crystal; symmetry; functional; total magnetic moment per atom [μ_B/atom]
In3Th5; I4/mcm; r²SCAN; 0.34
In2Sr3As4; C2/c; r2SCAN+rVV10; 0.00